MgPb<sub>4</sub>Se<sub>5</sub>(100) [C2/m, monoclinic], d<sub>slab</sub> = 12.2 Å
functional: HSE06 hybrid DFT
surface energy σ: 0.32 J/m²

Ag<sub>5</sub>AuZn<sub>6</sub>(100) [C2/m, monoclinic], d<sub>slab</sub> = 20.3 Å
functional: r2SCAN meta-GGA
surface energy σ: 0.94 J/m²

Cu<sub>8</sub>Ir(110) [I4/mmm, tetragonal], d<sub>slab</sub> = 10.8 Å
functional: vdW-DF2
surface energy σ: 1.27 J/m²

C<sub>5</sub>Ta<sub>2</sub>Ti<sub>3</sub>(001) [Immm, orthorhombic], d<sub>slab</sub> = 7.7 Å
functional: MS0
remark: doubtful: it includes the strain energy of another functional's geometry
surface energy σ: 3.59 J/m²